Computed values

SnSiO₄ (space group Cmmm) ((001)-plane biaxial strain: -1.5%) was studied in DFT-PBEsol, where its lattice constant a equals 6.184 Å, its lattice constant b equals 6.339 Å, its lattice constant c equals 2.988 Å, its density equals 5.976 g/cm³, its mean distance to the nearest neighbour equals 1.831 Å and its shortest distance from Si to its first shell of neighbours equals 1.743 Å. CoRhRu₂ (space group P2/m) was studied in DFT (LDA), where its density of states within about 0.2 eV of the Fermi level equals 1.123 states/eV per atom and its mean Fermi velocity equals 4.629 10⁵ m/s.